Simulation summary

Within HSE, monoclinic ordered YSi1.25Ge0.75 (C2) (on the lattice of Y4Sn3Si5) is found to have an electronic DOS in a window of about ±0.4 eV centered on the Fermi energy of 0.352 states/eV per atom. Within r²SCAN, orthorhombic CuAsTe (Pbcn) is found to have an electronic DOS in a window of about ±0.4 eV centered on the Fermi energy of 0.187 states/eV per atom. Within GGA-PBEsol, hexagonal Zr3TiSb2As2 (P-6m2) is found to have an electronic DOS in a window of about ±0.4 eV centered on the Fermi energy of 0.366 states/eV per atom. Within GGA-PBEsol, triclinic Mg4TeSeS10 (P-1) (at 2 GPa) is found to have an electronic DOS in a window of about ±0.4 eV centered on the Fermi energy of 0.207 states/eV per atom. Within LDA, tetragonal HfWO4 (P4/nmm) (+2% biaxial strain in the (001) plane) is found to have an electronic DOS in a window of about ±0.4 eV centered on the Fermi energy of 0.666 states/eV per atom. Within MN15-L, tetragonal Cr2NiAu (P4/mmm) (+2.4% uniaxial strain along [110]) is found to have an electronic DOS in a window of about ±0.4 eV centered on the Fermi energy of 1.031 states/eV per atom and a largest single-site spin moment (m_max) of 3.664 μ_B. trigonal VPt2S2Se4 (P3m1) (spins alternating (10-10) planes) was studied in rev-vdW-DF2, where its electronic DOS in a window of about ±0.4 eV centered on the Fermi energy equals 0.439 states/eV per atom, its largest single-site spin moment (m_max) equals 1.147 μ_B and its energy relative to the ferromagnetically initialized configuration equals 61.12 meV per V atom. Within HSE, tetragonal La3V2O7 (I4/mmm) (remark: not the ground state) is found to have an electronic DOS in a window of about ±0.4 eV centered on the Fermi energy of 0.107 states/eV per atom and a spin polarisation in the vicinity of the Fermi level of 65.33 %. Within vdW-DF3-opt2, cubic ordered W0.0625Mo0.9375 (Pm-3m) is found to have an electronic DOS in a window of about ±0.4 eV centered on the Fermi energy of 0.654 states/eV per atom. Within GGA-PBEsol, orthorhombic Nb4CrB6 (Cmmm) is found to have an electronic DOS in a window of about ±0.4 eV centered on the Fermi energy of 0.357 states/eV per atom, a spin polarisation in the vicinity of the Fermi level of 16.35 % and a largest single-site spin moment (m_max) of 1.299 μ_B. ZrTiTa2Nb4Ge4 (Pmm2) was studied in GGA-PBEsol, where its electronic DOS in a window of about ±0.4 eV centered on the Fermi energy equals 0.513 states/eV per atom. Within rMS-RPBEl, quadruple perovskite YCr4Cu3O12 (remark: doubtful) is found to have an electronic DOS in a window of about ±0.4 eV centered on the Fermi energy of 0.377 states/eV per atom, a spin polarisation in the vicinity of the Fermi level of 48.14 % and a largest single-site spin moment (m_max) of 2.157 μ_B. orthorhombic Si5C (Fmmm) was studied in SG4, where its electronic DOS in a window of about ±0.4 eV centered on the Fermi energy equals 0.148 states/eV per atom. UVC2 (Pnma) was studied in GGA-PBEsol, where its electronic DOS in a window of about ±0.4 eV centered on the Fermi energy equals 0.953 states/eV per atom. Within WC, orthorhombic CaTi2O4 (Cmcm) (+1.5% shear strain between [100] and [001]) is found to have an electronic DOS in a window of about ±0.4 eV centered on the Fermi energy of 0.435 states/eV per atom. CuWS4 (P2/c) was studied in WC (remark: doubtful: it relaxed to a cell whose proportions differ from the given one's by over 8%), where its electronic DOS in a window of about ±0.4 eV centered on the Fermi energy equals 0.501 states/eV per atom. Within r²SCAN, trigonal NbPt3S3Se5 (P3m1) (+1.5% uniaxial strain along [0001]) is found to have an electronic DOS in a window of about ±0.4 eV centered on the Fermi energy of 0.292 states/eV per atom. monoclinic HfTaSi4C6 (Cm) was studied in SG4, where its electronic DOS in a window of about ±0.4 eV centered on the Fermi energy equals 0.263 states/eV per atom. Within GGA-PBEsol, hexagonal Fe3InSn2 (P6/mmm) (at 12 GPa) is found to have an electronic DOS in a window of about ±0.4 eV centered on the Fermi energy of 0.573 states/eV per atom and a largest single-site spin moment (m_max) of 1.706 μ_B. YCu2O4 (I41/a) (+3% biaxial strain in the (001) plane) was studied in GGA-PBEsol, where its electronic DOS in a window of about ±0.4 eV centered on the Fermi energy equals 0.396 states/eV per atom, its spin polarisation in the vicinity of the Fermi level equals 22.04 %, its largest single-site spin moment (m_max) equals 0.235 μ_B, its strain energy equals 14.70 meV per atom and its average of the two in-plane principal stresses (tension taken as positive) equals 7.335 GPa. NbWMn4 (P-3m1) was studied in r²SCAN (remark: doubtful: the average over energy may be far from the value at the Fermi level itself, and can even change the other way), where its electronic DOS in a window of about ±0.4 eV centered on the Fermi energy equals 1.311 states/eV per atom. orthorhombic Ag2InH5 (Cmcm) was studied in r²SCAN, where its electronic DOS in a window of about ±0.4 eV centered on the Fermi energy equals 0.094 states/eV per atom. tetragonal LaMnSiN (P4/nmm) (spins alternating (110) planes) was studied in GGA-PBEsol, where its electronic DOS in a window of about ±0.4 eV centered on the Fermi energy equals 0.557 states/eV per atom, its largest single-site spin moment (m_max) equals 1.520 μ_B and its energy referenced to the solution from a ferromagnetic initial guess equals 74.73 meV per Mn atom. Within GGA-PBEsol, orthorhombic PtRh3Cu2Al10 (Amm2) (on the lattice of Ag3PtCu2Al10) is found to have an electronic DOS in a window of about ±0.4 eV centered on the Fermi energy of 0.397 states/eV per atom.